DFT results

Ga2Al2N3As (Pm) by PET-OMat-S (machine-learned potential) → ΔEf -0.5 eV/atom